At the r2SCAN+U level, Cs2Rb2NiO5 (P-1) shows a theoretical density of 4.23 g cm⁻³ and a decomposition energy (negative if stable) of 64 meV per atom.
At the r²SCAN level, Cu1 Ge1 Sc1 (P-6m2) shows an average volume per atom of 16.3 Å³/atom.
At the r²SCAN level, Ni1 P1 W1 (P-62m) shows a modulus of elasticity in shear of 92 GPa and a Young's modulus E of 248 GPa.
According to r2SCAN+rVV10, Br2 Co1 O2 Sr2 (I4/mmm) has a maximum local magnetic moment of 2.40 μB, a saturation magnetic polarisation Js of 0.00 T and an E(lowest non-FM order) − E(FM) of -115 meV per magnetic atom.
According to r2SCAN+rVV10, Cl2 Cu1 (Cc) has a theoretical density of 3.67 g cm⁻³, a decomposition energy (negative if stable) of 32 meV per atom and an atomisation energy per atom of 3.02 eV atom⁻¹. In experiments on Cl2 Cu1 (C2/m), the cohesive energy is 2.85 eV per atom (heats of formation). In experiments on Cl2 Cu1 (tolbachite, C2/m), the density is 3.4 g/cm³.
According to r²SCAN, Al1 C2 Mg1 Sc1 (P3m1) has a bulk modulus of 103 GPa.
According to PBE, Ca2 Cu3 Ge3 Y1 (P-62m) has a net magnetic moment μ of 0.00 Bohr magnetons per atom.
According to r²SCAN, K1 O6 Sb1 W1 (F-43m) has a theoretical density of 6.28 g cm⁻³ and an atomisation energy per atom of 5.11 eV atom⁻¹. Experimentally, K1 O6 Sb1 W1 (pyrochlore-related, Fd-3m) has a density of 5.4886 g/cm³ (powder, calculated from X-ray cell).